O4ScW in Cmmm by TM → density of states N(E) averaged over approximately E_F ± 0.2 eV 0.326 states/eV per atom
orthorhombic platinum silicide, +3% biaxial strain in the (100) plane by r²SCAN → density of states N(E) averaged over approximately E_F ± 0.2 eV 0.251 states/eV per atom, strain-induced change in total energy 26.09 meV per atom, average in-plane normal stress (+ tensile, − compressive) 8.846 GPa
CaGaSi in Pmmm by optPBE-vdW → density of states N(E) averaged over approximately E_F ± 0.2 eV 0.357 states/eV per atom
CHfSbZr in P-6m2 by HSE → density of states N(E) averaged over approximately E_F ± 0.2 eV 0.400 states/eV per atom